First-principles data

## BaCdAs2O7 in P-1
DFT (PBEsol) results
calculated energy gap: 2.60 eV

## ordered Si0.5Ge2.5P4 in Pm
DFT (PBEsol) results
remark: doubtful: it includes the strain energy of another functional's geometry
ΔE_f: 0.22 eV atom⁻¹